Computed values

monoclinic Al<sub>4</sub>SiO<sub>8</sub> in C2/m | rigid-ion Morse (force field) | shear modulus (VRH average): 100.2 GPa | E<sub>Hill</sub>: 258.1 GPa | ν<sub>H</sub>: 0.288 | longitudinal sound velocity v<sub>l</sub> (polycrystalline): 9.604 km s⁻¹ | transverse elastic wave velocity in the polycrystal: 5.237 km s⁻¹ | Debye temperature from elastic wave velocities: 829.0 K
zinc-blende AlAs in F-43m, (110) surface, 6.0 Å film | DFT (PBEsol) | conduction band minimum below the vacuum level: 5.2 eV [experimental value: AlAs (F-43m): electron affinity = 3.5 eV (300 K)]
GaAlN<sub>2</sub>, (100) thin film, thickness ≈ 10 Å, indexed as {11-20} in the underlying hexagonal cell, In substituted for the outermost Al | DFT (PBEsol) | conduction band minimum below the vacuum level: 4.0 eV
triclinic Pt<sub>5</sub>S<sub>2</sub>Se<sub>8</sub> in P1, neutral Pt on the Se site (Pt<sub>Se</sub>) (site 8 of 8), 30-atom cell, μ<sub>i</sub> = μ<sub>i</sub>(pure element) | rev-vdW-DF2 (remark: doubtful: it includes the strain energy of another functional's geometry) | defect formation energy: 1.4 eV
stishovite (SiO<sub>2</sub>), substitutional F impurity at the O site (F<sub>O</sub>), sublattice concentration 1/16 | DFT (PBEsol) | energy of substitution: 4.6 eV
orthorhombic In<sub>2</sub>Ga<sub>2</sub>AlP<sub>5</sub> in Imm2 | DFT-LDA | calculated bandgap: 1.1 eV
hawleyite (CdS), (110) slab, 4.2 Å thick film | DFT (PBEsol) | calculated bandgap: 2.1 eV [experimental value: bulk CdS (sphalerite, F-43m): band gap = 2.42 eV (298 K)]
(110)-oriented orthorhombic MnFeNi<sub>2</sub> surface in Pmmm, 6.0 Å thick film | DFT (PBEsol) (remark: not the ground state) | workfunction: 4.8 eV
monoclinic HfVTe<sub>4</sub> in P2/m, two-dimensional (2D) nanosheet, 1-layer-thick film | rev-vdW-DF2 | calculated bandgap: 0.0 eV
trigonal GeSn<sub>2</sub>SiO<sub>8</sub> in P3 | DFT (PBE) | calculated bandgap: 2.5 eV
cubic In<sub>4</sub>PN<sub>3</sub> in P-43m | PET-OMAD-S (machine-learned potential) | cell volume per atom: 18 Å3/atom
orthorhombic Sc<sub>2</sub>In<sub>2</sub>AlGaN<sub>6</sub> in Pmm2, substitutional Hg impurity at the In site (Hg<sub>In</sub>) (site 2 of 2), sublattice concentration 1/4 | DFT (PBE) | a-axis length: 3.170 angstrom | cell length b: 4.572 angstrom | lattice parameter c: 9.484 angstrom | ⟨d⟩ from the doped site to its 6 NNs: 2.408 angstrom | volumetric strain based on volume per atom: 1.253 %